CCSD(T)//PBE0-D3(BJ) predicts that the gas-phase reaction Hdmap → CH3CHCHN(CH3)CH3 + H2O (Hdmap: 1-dimethylamino-2-propanol) (remark: the same calculation in ωB97M-V missed its lab check on main-group barriers) has an activation enthalpy at 298 K (one step) of 284.5 kJ/mol.

r2SCAN-D4//ωB97X-D3(BJ) gives the gas-phase addition Mo((CH3)3CN)2(N(CH3)2)2 + H2 → MoH((CH3)3CNH)((CH3)3CN)(N(CH3)2)2 (remark: not checked against measurements) an activation enthalpy at 298 K (from separated reactants, singlet path) of 146.8 kJ/mol.

r2SCAN-D4//ωB97X-D3(BJ) predicts that the gas-phase addition MoO2Cl2 + NH3 → MoO(NH2)(OH)Cl2 (remark: not checked against measurements) has an activation enthalpy at 298 K (from separated reactants, singlet path) of 81.1 kJ/mol.

PBE0-D3(BJ) predicts that the gas-phase reaction Zr(NMe2)3(NiPr2) → ZrH(NMe2)3 + iPrN=CMe2 (remark: not checked against measurements; the saddle lies below the separated products) has an activation enthalpy at 298 K (one step) of 154.2 kJ/mol and an activation entropy at 298 K and 1 bar (one step) of -17 J/(mol K).

ωB97M-V//ωB97X-D3(BJ) predicts that the gas-phase silylation reaction Nb(CH3)3Cl2 + SiH4 → Nb(SiH3)(CH3)3Cl + HCl (remark: not checked against measurements) has an activation enthalpy at 298 K (from separated reactants, singlet path) of 168.7 kJ/mol.

PBE0-D3(BJ)//ωB97X-D3(BJ) (ωB97X-V for some structures) predicts that the gas-phase reaction Ru(cymene) + Si(OH)(NH2)3 → RuH(OSi(NH2)3)(cymene) (second reactant: a molecular model of a silanol on nitride; surface modeled: silicon nitride; cymene: p-cymene) (remark: not checked against measurements; another of the model's groups binds in the highest saddle, which may lie too low) has an activation enthalpy at 298 K (from separated reactants, triplet path) of -20.2 kJ/mol.

ωB97M(2)//PBE0-D3(BJ) predicts that the gas-phase reaction ZrCp2Me2 + H2O → ZrCpMe2(OH) + CpH (remark: not checked against measurements; the barrier from the reactants' complex may be much higher) has an activation enthalpy at 298 K (one step, from separated reactants) of 107.7 kJ/mol.

ωB97M(2)//PBE0-D3(BJ) gives the gas-phase reaction P(NMe2)3 + NH3 → P(NH2)(NMe2)2 + HNMe2 (remark: not checked against measurements; the barrier from the reactants' complex may be much higher) an activation enthalpy at 298 K (one step, from separated reactants) of 186.5 kJ/mol.